PBEsol gives Ge2O6SSe in Pm, monoclinic (remark: doubtful) an orientationally averaged effective hole mass (harmonic average) of 1.715 mₑ. SCAN predicts that spinel CdS4Y2 in Fd-3m, cubic has an orientationally averaged effective hole mass (harmonic average) of 0.562 mₑ.